Calculated properties

[r2SCAN+rVV10] CsCl-type ScSb: net magnetic moment μ = 0.00 μB per atom